Calculated properties

Q: What does PBEsol on r2SCAN geometries give for Y migration by the vacancy mechanism in VN in P-6m2 (on V's site, paired with a vacancy of V, rich limits set by the pure elements or spontaneous vacancies, ignoring other compounds) (remark: the same calculation in r2SCAN missed its lab check; a structure wasn't relaxed in its final electronic state; diffusion in real samples may be far faster)?
A: The activation energy of diffusion with equilibrium vacancies, V-rich is 6.52 eV and the activation energy of diffusion with equilibrium vacancies, N-rich is 3.77 eV.